At the MS-PBEl level, Mg3Ir2PtIn3 (space group P-62m) shows a formation energy per atom of -0.35 eV/atom.
At the r2SCAN level, MgAg2GeS4 (space group I-4) shows a compression modulus of 61 GPa.